Simulation summary

- Bi4As3S [Pm, #6]: r2SCAN+rVV10 bismuth 6s occupation number per atom 1.9, Bi 6s-band center vs. E_F (occupied states) -11.34 eV, bismuth 6p occupation number per atom 2.6, arsenic 4s occupation number per atom 1.8, As 4s-band center vs. E_F (occupied states) -11.10 eV, arsenic 4p occupation number per atom 3.6
- Ba5Mg3 [P4/mmm, #123]: r²SCAN incompressibility 13 GPa
- Au4SiSb [P-1]: HSE06 calculated E_gap with SO coupling 0.00 eV
- K4CaSi3O9 [Ama2, #40]: r²SCAN mean Bader basin volume V_Bader of K 18.7 Å^3, mean Bader basin volume V_Bader of Ca 12.2 Å^3, mean Bader basin volume V_Bader of Si 2.9 Å^3, mean Bader basin volume V_Bader of O 17.1 Å^3
- HfGa3Al2 [Cmmm, #65]: r²SCAN absorptive part of the interband relative permittivity at 3 eV 28, absorptive part of the interband relative permittivity at 5 eV 7.5
- Sr3BCNCl2 [Pnma, #62]: r²SCAN electron effective mass for density of states calculations 0.71 m_e, conduction band effective density of states N_c at 300 K 1.5e+19 per cm³, energy separation to the next conduction band 0.04 eV, hole effective mass m_p* 4.2 m_e, density of states effective mass of holes 5.3 m_e, VB effective density of states at 300 K 3.1e+20 per cm³
- Y2Ni3Ge [R-3m]: r²SCAN density of states at the Fermi level 0.55 per eV per atom
- La2Pt3Al4Sn [P-4m2, #115]: r²SCAN aluminum 3p occupation number per atom 2.1, Al 3p-band center vs. E_F (occupied states) -3.13 eV, tin 5s occupation number per atom 1.2, Sn 5s-band center vs. E_F (occupied states) -8.16 eV, tin 5p occupation number per atom 2.7, Sn 5p-band center vs. E_F (occupied states) -3.68 eV
- Sc2VRu5B2 [P4/mbm, #127]: r²SCAN L* value 80, color coordinate a* -1, CIELAB b* (+ yellow, − blue) 1, CIE 1976 a,b chroma 1
- ZrTi2Co3 [P4/mmm]: r²SCAN fractional change in magnetic moment per fractional change in volume 1.97, bulk modulus B 148 GPa
- LaNi2GaSn [P4/nmm, #129]: r²SCAN real dielectric function ε_1(633 nm) -4.2, imaginary part of the dielectric constant at a wavelength of 633 nm 13
- TlAgPuS3 [Cmcm, #63]: r²SCAN E_form -1.12 eV atom⁻¹
- GaPoCl [Pnnm]: HSE06 calculated E_gap 2.21 eV
- potassium calcium trichloride [Cmcm, #63]: HSE06 calculated minimum vertical gap between the valence and conduction bands 6.94 eV, calculated E_gap with SO coupling 6.85 eV
- TaSe2 [Pm]: r2SCAN+rVV10 b-axis hole mass m_h,b 0.60 m_e, hole effective mass along a 2.3 m_e, out-of-plane hole effective mass (⊥ ab) 7.1 m_e
- NdCuMgSe3 [P21/m, #11]: r²SCAN average electron effective mass 0.45 m_e
- C10H13ClN4O3 [P-1, #2]: r2SCAN+rVV10 shifted to the HSE06 gap n (λ = 589 nm, E at 49° to a) 1.56, n (λ = 589 nm, E at 42° to a) 1.83, refractive index at 10° from [001] at a wavelength of 589 nm 1.91
- C12H12AgN3O3S [P-1, #2]: r2SCAN+rVV10 Pugh ratio (K/G) 2.53, longitudinal speed of sound 3.28 km/s, transverse elastic wave velocity v_t 1.67 km/s, average sound velocity 1.87 km/s, θ_D 258 K, minimal lattice thermal conductivity (k_min) 0.79 W m-1 K-1
- C31H34Co3O6P3 [P1, #1]: HSE06 calculated minimum vertical gap between the valence and conduction bands 3.19 eV, calculated E_gap with SO coupling 3.18 eV
- RbAgCdS2 [Cmme, #67]: HSE06 calculated E_gap 2.74 eV
- PdAgAu2 [P4/mmm, #123]: r²SCAN E_form -0.11 eV atom⁻¹
- ScMgAg2 [P4/mmm]: r²SCAN density of states at the Fermi level 0.54 per eV per atom
- ScMg3Pd12 [P4/mmm, #123]: r²SCAN ⟨q_Bader⟩(Sc) 1.67 e, ⟨q_Bader⟩(Mg) 1.62 e, ⟨q_Bader⟩(Pd) -0.54 e
- Th2Te3O11 [P21/c]: r2SCAN shifted to the HSE06 gap direct-transition absorption onset at α = 1 × 10⁴ cm⁻¹ 4.34 eV, calculated absorption onset energy minus bandgap 0.11 eV, direct-transition absorption onset at α = 10 × 10⁴ cm⁻¹ 4.81 eV, absorption coefficient at 589 nm from direct transitions 0.00 per μm, limiting efficiency of a 0.5-micrometre-thick solar cell based on the direct absorption spectrum 0.0 %
- La3Ir3Ga2 [Cmcm, #63]: r²SCAN unscreened Drude plasma energy 2.79 eV, smallest principal Drude plasma energy ħω_p 1.74 eV, lowest plasmon frequency 13.60 eV, solar absorptance at zero transmittance 42 %, fraction of daylight transmitted by a 10-nm-thick film 23 %, width of the hyperbolic frequency range 0.00 eV
- La2Pt3AuAl4 [P-4m2, #115]: r²SCAN N(E_F) with SOC 0.63 per eV per atom
- Ti6SnBi [Amm2, #38]: r²SCAN titanium 3d occupation number per atom 3.0, Ti 3d-band center vs. E_F (occupied states) -1.32 eV, tin 5s occupation number per atom 1.4, Sn 5s-band center vs. E_F (occupied states) -8.40 eV, tin 5p occupation number per atom 3.3, Sn 5p-band center vs. E_F (occupied states) -3.15 eV
- KCuCm2Se4 [Cmcm, #63]: r2SCAN+rVV10 occupied Cm 5f band center relative to the VBM -3.09 eV, selenium 4p occupation number per atom 4.7, selenium 4p band centre (filled states only, valence band top at zero) -2.61 eV
- TiCoGe [P-62m, #189]: r²SCAN (remark: metallic, and in good metals electrons carry most of the heat) Pugh ratio (K/G) 2.01, longitudinal speed of sound 6.20 km/s, transverse elastic wave velocity v_t 3.39 km/s, average sound velocity 3.78 km/s, θ_D 473 K, minimal lattice thermal conductivity (k_min) 1.3 W m-1 K-1
- CrPd3Au2 [Cmmm, #65]: r²SCAN density of states at the Fermi level 0.64 per eV per atom
- Ca2Ag3Al2 [C2/m, #12]: r²SCAN mean Bader basin volume V_Bader of Ca 15.3 Å^3, mean Bader basin volume V_Bader of Ag 28.2 Å^3, mean Bader basin volume V_Bader of Al 19.5 Å^3
- open-framework elemental silicon (Si24) [Cmcm, #63]: r²SCAN E_form 0.05 eV atom⁻¹